Calculated properties

formula & symmetry & case & functional & remark & result \\
\hline
B4 zinc oxide & - & (Va_Zn–Cu_Zn) defect complex, q = 0, S = 3/2, approximately C1 symmetry & PBEsol on HSE06 geometries & another electronic state than HSE06's; sensitive to the k-mesh & net spin on all the Cu atoms 0.80 electrons; net spin on all the O atoms 1.94 electrons; net spin on all the Zn atoms 0.26 electrons \\
bixbyite In2O3 & Ia-3 & Cu on In's site, charge 0, spin 1, on the In site with 6 O at a mean 2.18 Å, about S6 symmetry & DD-PBE0 on HSE06 geometries & - & net spin on all the Cu atoms 1.02 electrons; net spin on all the In atoms -0.01 electrons; net spin on all the O atoms 0.99 electrons \\
Si2N2O & Cmc21 & Cu on Si's site, charge +1, spin 2, about C1 symmetry & DD-PBE0 on HSE06 geometries & - & net spin on all the Cu atoms 0.89 electrons; net spin on all the N atoms 2.76 electrons; net spin on all the O atoms 0.32 electrons; net spin on all the Si atoms 0.03 electrons \\
monoclinic zirconia & P2_1/c & Cu_Zr center, q = +2, S = 3/2, approximately C1 symmetry & PBEsol on HSE06 geometries & a lower, rearranged state exists; the ground state is unsure & net spin on all the Cu atoms 0.06 electrons; net spin on all the O atoms 3.05 electrons; net spin on all the Zr atoms -0.11 electrons \\
alpha-quartz silica & - & Cu_i center, q = 0, S = 1/2, approximately C2 symmetry & DD-PBE0 on HSE06 geometries & this charge is never the stable one & net spin on all the Cu atoms 0.35 electrons; net spin on all the O atoms 0.43 electrons; net spin on all the Si atoms 0.21 electrons \\
wurtzite gallium nitride & - & Cu_Ga center, charge state +1, total spin 3/2, approximate point group C3v & PBEsol on HSE06 geometries & - & net spin on all the Cu atoms 0.79 electrons; net spin on all the Ga atoms 0.07 electrons; net spin on all the N atoms 2.15 electrons \\
anatase titanium dioxide & - & Cu_Ti center, q = -2, S = 1/2, approximately C_2v symmetry & r2SCAN on HSE06 geometries & - & net spin on all the Cu atoms 0.70 electrons; net spin on all the O atoms 0.26 electrons; net spin on all the Ti atoms 0.04 electrons \\